Simulation summary

rev-vdW-DF2 gives the reaction W(OH)* + H* → W* + H2O* on Si-terminated tetragonal WSi2(112) (remark: the saddle is only one stage's, and another may be higher; DFT didn't follow the whole path) a d(W–O) at the transition state for the bond being cleaved of 2.09 angstrom, an oxygen-hydrogen distance in the activated complex (bond being formed) of 1.40 angstrom, a rigid-slab imaginary frequency at the first-order saddle point, given as a positive number of 1430 1/cm, a q_ads(TS), net Bader charge of 0.01 e and a ZPE correction to E_a,fwd of -0.08 eV.
rev-vdW-DF2 predicts that the decomposition of surface-bound WO₂ to surface-bound WO and oxygen adatom on W(110) has a d(W–O) at the transition state for the bond being cleaved of 2.29 angstrom, a rigid-slab imaginary frequency at the first-order saddle point, given as a positive number of 78 1/cm, a q_ads(TS), net Bader charge of -1.55 e and a ZPE correction to E_a,fwd of -0.03 eV.